r²SCAN+rVV10 run on unsupported (010) nanosheet comprising 6 cationic layers of m-ZrO2 (P21/c), both in-plane lattice parameters strained by -1.5%, bare faces (remark: not checked against measurements) finished: surface energy per unit area (mean of both faces, relative to the equally strained crystal) = 1.60 J/m^2, energy relative to the unstrained bulk monoclinic (P21/c) phase = 443.4 meV per cation, energy of the equally strained parent crystal relative to the unstrained bulk monoclinic (P21/c) phase = 11.2 meV per cation, vacuum-level difference ΔE_vac between the two sides (absolute value) = 0.00 eV
one-shot HSE06 on r²SCAN+rVV10 orbitals and geometries run on unsupported 8-cation-layer HfO2 (112) slab cleaved from the tetragonal P42/nmc phase, indexed with a = 3.6 Å, b = 3.6 Å, c = 5.2 Å, coverage of 1 HF per 36 Å² on each surface (remark: not checked against measurements; it may have no barrier to the lower form; only metastable) finished: surface energy per unit area (mean of both faces, relative to the crystal and free HF at 0 K) = 0.35 J/m^2, relative energy ΔE taking the bulk m-phase (P21/c) and isolated HF at 0 K as zero = 253.7 meV per cation, mean HF uptake energy per molecule, relative to the adsorbate-free film (negative if downhill) = -3.057 eV